DFT results

At the r²SCAN level, MnRhSi [#62] shows a principal EFG component Vzz at the Si site of 2.69 ×10²¹ V/m² and a Si-site field-gradient asymmetry parameter of 0.43.
According to r²SCAN, CdMnCrS₄ [#74] has a principal EFG component Vzz at the Cr site of -1.04 ×10²¹ V/m², a Cr-site field-gradient asymmetry parameter of 0.26, an absolute value of eQV_zz/h at the chromium nucleus of 3.78 MHz and a highest nuclear quadrupole resonance frequency of chromium of 1.91 MHz.
At the r²SCAN level, Hf₄Cr₂In₅ [#10] shows a principal EFG component Vzz at the Cr site of -3.99 ×10²¹ V/m², a Cr-site field-gradient asymmetry parameter of 0.70, an absolute value of eQV_zz/h at the chromium nucleus of 14.5 MHz and a highest nuclear quadrupole resonance frequency of chromium of 7.80 MHz.
According to r²SCAN+rVV10, C₂₈H₂₀N₂ [#2] has a principal EFG component Vzz at the N site of -9.69 ×10²¹ V/m², a N-site field-gradient asymmetry parameter of 0.32, an absolute value of eQV_zz/h at the nitrogen nucleus of 4.79 MHz and a highest nuclear quadrupole resonance frequency of nitrogen of 3.97 MHz.
At the r²SCAN level, Y2Cu2Au [P4/mbm] shows a principal EFG component Vzz at the Y site of -2.39 ×10²¹ V/m², an Y-site field-gradient asymmetry parameter of 0.89, a principal EFG component Vzz at the Cu site of 5.43 ×10²¹ V/m², a Cu-site field-gradient asymmetry parameter of 0.18, an absolute value of eQV_zz/h at the copper nucleus of 28.9 MHz and a highest nuclear quadrupole resonance frequency of copper of 14.5 MHz.
According to r²SCAN+U, Li₆NiCo(CO₃)₂(PO₄)₂ [#6] has a principal EFG component Vzz at the Ni site of -4.59 ×10²¹ V/m², a Ni-site field-gradient asymmetry parameter of 0.78, an absolute value of eQV_zz/h at the nickel nucleus of 18.0 MHz, a highest nuclear quadrupole resonance frequency of nickel of 9.86 MHz, a principal EFG component Vzz at the Co site of -9.52 ×10²¹ V/m² and a Co-site field-gradient asymmetry parameter of 0.52.
At the r²SCAN level, NaCN₂H [#57] shows a principal EFG component Vzz at the H site of 3.63 ×10²¹ V/m², a H-site field-gradient asymmetry parameter of 0.08, an absolute value of eQV_zz/h at the hydrogen nucleus of 0.251 MHz and a highest nuclear quadrupole resonance frequency of hydrogen of 0.193 MHz.
According to r²SCAN+rVV10, ZnSc₂Te₄ [#227] has a principal EFG component Vzz at the Zn site of 0.00 ×10²¹ V/m², a principal EFG component Vzz at the Sc site of 0.98 ×10²¹ V/m², a Sc-site field-gradient asymmetry parameter of 0.00, an absolute value of eQV_zz/h at the scandium nucleus of 5.21 MHz, a highest nuclear quadrupole resonance frequency of scandium of 1.12 MHz and a principal EFG component Vzz at the Te site of 17.4 ×10²¹ V/m².